First-principles data

Calculations on Fd-3m Si with [As_Si] = 1.5×10²¹ cm⁻³ (3.12% of lattice sites) (periodic array of neutral dopants, at the undoped r2SCAN lattice) with r2SCAN (remark: the same calculation in HSE06 missed its lab check) yield an optical effective mass change with SOC relative to the value without SOC (undoped host, rigid bands, equal electron count) of 0.0 %.
Calculations on CH3NHC adsorbed on Ru(10-11) with rev-vdW-DF2 yield a minimum adsorbate–surface C–Ru distance of 2.07 Å, a minimum adsorbate–surface N–Ru distance of 2.39 Å, a d_max(C-N) within the adsorbate of 1.47 Å, a d_N–H of the adsorbed species of 1.02 Å and a d_C–H of the adsorbed species of 1.10 Å.
With harmonic transition-state theory on RPBE//rev-vdW-DF2, we obtain for CH2CHO* dissociation to CHCHO* + H* at the (111) surface of copper a base-10 logarithm of the forward reaction rate constant in s⁻¹ at 200 °C of 1.5, a base-10 logarithm of the forward reaction rate constant in s⁻¹ at 300 °C of 3.5, a base-10 logarithm of the forward reaction rate constant in s⁻¹ at 400 °C of 4.9 and a common logarithm of the rate constant of the back reaction in s⁻¹ per site, at 300 °C and unit coverages of 5.8.
Calculations on SnO2 (P42/mnm) with Ce on 4.17% of the Sn sites (1.1×10²¹ cm⁻³) (periodic array of neutral dopants, at the undoped r2SCAN lattice, no spin-orbit coupling) with LAK on r2SCAN geometries (remark: not checked against measurements) yield a mean energy of the second-lowest Ce f level in the conduction band (above the valence band edge) of 3.03 eV, a bottom of the second-lowest Ce f level in the conduction band (above the valence band edge) of 2.77 eV, a top of the second-lowest Ce f level in the conduction band (above the valence band edge) of 3.42 eV, a filling of the second-lowest Ce f level in the conduction band of 0.0 % and a share on Ce of the second-lowest Ce f level in the conduction band of 91 %.
Calculations on polar orthorhombic (Pca21) HfO2 with V on 12.5% of the cation sites and compensating vacancies on 3.12% of the cation sites (stress-free, one quasi-random Hf27V4O64 cell) with HSE06 yield a mean strain-clamped static permittivity, electronic plus ionic of 26.4, an ε_aa(0) at fixed strain, a being the long axis of 20.6, a b-axis static k value at fixed strain of 27.6 and a static dielectric constant along the polar c axis at fixed strain of 31.1.
With HSE06, we obtain for amorphous gallium zinc oxide (2:1 Ga:Zn) with one O replaced by N (at an O site originally bonded to Ga at 1.87 Å, Ga at 1.90 Å, Ga at 1.94 Å) (remark: a learned potential made the glass; not checked against measurements, and a related check on crystals missed; one site in one model) a reaction energy for filling the oxygen vacancy with ½N2 (charge state 0 → -1, Fermi level at the CBM, negative if favorable) of -1.43 eV and a reaction energy for filling the oxygen vacancy with ½N2 (charge state +2 → -1, Fermi level at the CBM, negative if favorable) of -2.75 eV.
Calculations on the initial uptake of bis(ethylcyclopentadienyl)ruthenium after the inhibitor trimethoxy(phenyl)silane (100 Pa; a full layer wherever it stays) on bare TiN(100) surface relative to an amorphous Si3N4 surface with NH2 and NH densities of 4.3 and 4.3 nm⁻² (precursor at 10 Pa) with transition-state theory on rev-vdW-DF2//r2SCAN+rVV10 (no better than guessing on published processes) (remark: this method missed its lab check on sticking probabilities; first steps on ideal surfaces, not a film's selectivity; one patch of a glass that a learned potential made; the limits are for a further step that takes 1 s or no time; the slab has a lower form; this approach missed its lab check on selectivity; uptake on Si3N4 is rough; uptake on TiN(100) may be too low) yield a lower bound on log₁₀(r_TiN(100)/r_Si3N4) at 250 °C of 12.1, a lower bound on log₁₀(r_TiN(100)/r_Si3N4) at 350 °C of 10.2, an upper-bound log10 uptake-rate ratio TiN(100)/Si3N4 at 250 °C of 15.2 and an upper-bound log10 uptake-rate ratio TiN(100)/Si3N4 at 350 °C of 12.9.
With LAK on r2SCAN geometries, we obtain for an H atom (neighbours Ga at 1.63 Å (which has 3 O), Zn at 1.83 Å (3 O); nearest O at 2.60 and 2.64 Å) at an O vacancy holding one H (charge +1; as H on metal; the missing O was bonded to 2 Ga and 2 Zn; nearest metals Ga at 1.8 Å, Zn at 2.0 Å, Ga at 2.5 Å, Zn at 2.7 Å and Zn at 2.9 Å) in amorphous oxide of Ga and Zn in the atomic ratio 1:1 (remark: such values missed their lab check, which had only other elements; a learned potential made the glass) a ²H quadrupolar coupling constant (C_Q) of 0.065 MHz and an asymmetry parameter of the nuclear quadrupole interaction of 0.32.
Calculations on the 180° polarization domain wall on the (010) plane of orthorhombic Zr0.750Ce0.250O2 (space group No. 29, Pca2_1) (with the tetragonal pattern reversed and the polar layers in register, which is locally Pbca, one random arrangement of 168 sites) with HSE06 on r2SCAN+rVV10 geometries (remark: not checked against measurements) yield a wall energy of 29 mJ/m² and a mean barrier for the wall to move one step, held flat (with oxygen crossing the cation plane) of 339 mJ/m².
With r2SCAN + T-matrix and Boltzmann transport, we obtain for a tin atom occupying an indium lattice site in ZnInGaO4 (R3m) (ordered model, charge +1, no free-carrier scattering, 1e20 defects/cm³, 300 K, relaxation-time approximation) (remark: this method missed its lab check on dopants that give free carriers; the defect's scattering is probably a little low; the real, disordered material conducts heat much less well) a 50% accumulation frequency of the lattice thermal conductivity of 1.7 THz and a phonon MFP at 50% thermal conductivity accumulation of 180 nm.
Calculations on single Mn atom on freestanding 1H-phase WS2 monolayer with both S atoms removed from each of two neighbouring columns with RPBE on r2SCAN+rVV10 geometries (remark: the same calculation in r2SCAN+rVV10 missed its lab check) yield a binding energy at the global-minimum site with respect to the free atom, positive if bound of 2.61 eV, an energy at the top of the pass-through barrier, relative to the atom far from the sheet of -0.04 eV, an energy at the most stable site relative to an adatom on the pristine sheet of -2.66 eV and an energy difference between the penetration transition state and an adatom on the pristine sheet, positive if the transition state is higher of -0.09 eV.
With transition-state theory on rev-vdW-DF2//r2SCAN+rVV10, we obtain for the reaction N-H* + HfI4 → N-HfI3* + HI on amorphous Si3N4 with 4.3×10¹⁴ cm⁻² NH2 and 4.3×10¹⁴ cm⁻² NH (1.16 nm² cell, gas at 10 Pa) (remark: this method missed its lab check on sticking probabilities; its edge-sharing tetrahedra may be unusually reactive; one patch of a glass that a learned potential made; the slab has a lower form) a log10 of the reaction probability per surface collision at 250 °C of 0.0.